Calculated properties

rev-vdW-DF2 on r²SCAN+rVV10 geometries run on vitreous As₂Se₃, one CO2 molecule, at one cell's bottleneck, in a ring of 9 As and 8 Se atoms, centred 2.72 Å from the nearest atom of the undisturbed glass, closest contact O to As 2.80 Å (remark: not checked against measurements; a learned potential made the glass; a lower path may be missing) finished: gas permeation barrier, taken as the maximum insertion energy along the easiest path through the glass with respect to the free gas = 0.73 eV, migration energy Em (deepest site to the peak of the lowest-barrier path across the glass) = 1.11 eV
harmonic transition-state theory on optB88-vdW//rev-vdW-DF2 run on AlCpCl2(ads) → AlCl₂(ads) + C5H5(ads) on Al/Ru-terminated RuAl (110) (remark: the same calculation in rev-vdW-DF2 missed its lab check on barriers; a lower minimum than the products' lies just after the saddle) finished: log10 of the reverse reaction rate per site in s⁻¹ at unit coverages and 300 °C = 10.5
LAK on r²SCAN geometries run on amorphous InZnO_x (In/Zn = 2/1), O atom (bonded to 3 In and 1 Zn; 3.73 Å from the defect) at an O vacancy holding one H (charge +1; as H on metal; the missing O was bonded to 4 In; nearest metals In at 1.9 Å, In at 2.4 Å, In at 2.4 Å, In at 2.8 Å and Zn at 3.5 Å) (remark: such values missed their lab check; a learned potential made the glass) finished: ¹⁷O quadrupole coupling constant (C_Q) = -1.86 MHz
rev-vdW-DF2 run on elementary step SiH₃N(CH₃)₂* → SiH₂N(CH₃)₂* + H* on CoSi₂(111) (Si termination) with N,N'-diisopropylacetamidinate pre-adsorbed at 1.3 per nm², 1.49 nm² cell, iPr-amd: N,N'-diisopropylacetamidinate (remark: this method missed its lab check on clean surfaces' barriers; it may split as it lands) finished: forward barrier Ea,fwd, referenced to the adsorbed reactant = 0.52 eV
r2SCAN run on hexagonal lanthanum sesquioxide, pair made of germanium at the lanthanum position and silicon at the lanthanum position, charge 0, C1 but nearly Cs symmetry, local vibrational mode: the highest of 4 found about its light atoms, mainly a stretch of O-Si (remark: its lab check passed, but had no case like this) finished: vibrational frequency in the harmonic approximation = 875 1/cm, harmonic frequency with the defect's ²⁸Si replaced by ³⁰Si = 861 1/cm, harmonic frequency ω with an O atom 1.64 Å away from the defect's Si labeled as ¹⁸O instead of ¹⁶O = 857 1/cm
r²SCAN+rVV10 run on a-SiO₂ with 2.1 OSiMe3/nm² and 2.1 OH/nm², surface C atom (bonded to 3 H, and to C of the adsorbate; 1.2 Å above the adsorbate-free surface's top heavy atom) beside reacted acetone (turned into C4H9O (with CH3 from the slab, on Si)), areal coverage of 0.69 per square nanometer (remark: one small patch, and a learned potential made the glass; the surface is metastable, as it has a lower form; other products may be lower) finished: C-H bond distance = 1.09 Å, C–C_ads bond length = 1.52 Å
PBE0-D3(BJ) on r²SCAN+rVV10 geometries run on vitreous SrTiO₃, reaction Sr-O + HF → Sr-F + H-O of one molecule with one Sr-O bond, at a representative 2.65 Å Sr–O bond, with the attacked Sr coordinated by 7 O, and the leaving O by 1 Ti and 3 Sr at 101°, 116° and 125° to that bond (remark: a learned potential made the glass; the molecule falls apart with no barrier) finished: theoretical supercell band gap at Γ in the product state = 5.27 eV
HSE06 run on monoclinic hafnium(IV) oxide (P2₁/c, No. 14), pair made of barium at the hafnium position and fluorine at the oxygen position, lowest-energy configuration for each charge state (remark: it may have changed its form; not checked against measurements) finished: ΔE_form (-2% biaxial strain, (001) plane, q = -1, EF at VBM) = 680 meV